Calculations on a van der Waals stack of 4 WSe2 monolayers in AbA/CaC/BcB/CbC registry (stacking order: bottom → top, anions: uppercase) with rev-vdW-DF2 (remark: not checked against measurements) yield a mean electrostatic potential at layer 2's atoms minus layer 1's (from the bottom) of 62.1 mV, a mean electrostatic potential at layer 3's atoms minus layer 2's (from the bottom) of 52.6 mV and a mean electrostatic potential at layer 4's atoms minus layer 3's (from the bottom) of -9.2 mV.
With rev-vdW-DF2, we obtain for a 5-layer stack of MoS2 in AbA BcB CbC BcB AbA stacking (stacking order: bottom → top, anions: uppercase) (remark: not checked against measurements) a mean electrostatic potential at layer 2's atoms minus layer 1's (from the bottom) of -53.1 mV, a mean electrostatic potential at layer 3's atoms minus layer 2's (from the bottom) of -1.5 mV, a mean electrostatic potential at layer 4's atoms minus layer 3's (from the bottom) of 1.5 mV and a mean electrostatic potential at layer 5's atoms minus layer 4's (from the bottom) of 53.1 mV.
Calculations on a 4-layer stack of BN in Ab Ba Ac Ca stacking (stacking order: bottom → top, anions: uppercase) with optB86b-vdW (remark: not checked against measurements) yield a mean electrostatic potential at layer 2's atoms minus layer 1's (from the bottom) of 25.8 mV, a mean electrostatic potential at layer 3's atoms minus layer 2's (from the bottom) of 140.7 mV and a mean electrostatic potential at layer 4's atoms minus layer 3's (from the bottom) of -19.0 mV.
Calculations on a 5-layer stack of WS2 in AbA BcB CaC BcB AbA stacking (sites lettered from the bottom, anions in capitals) with rev-vdW-DF2 with spin-orbit coupling (remark: not checked against measurements) yield a mean electrostatic potential at layer 2's atoms minus layer 1's (from the bottom) of -51.8 mV, a mean electrostatic potential at layer 3's atoms minus layer 2's (from the bottom) of -59.7 mV, a mean electrostatic potential at layer 4's atoms minus layer 3's (from the bottom) of 59.7 mV and a mean electrostatic potential at layer 5's atoms minus layer 4's (from the bottom) of 51.8 mV.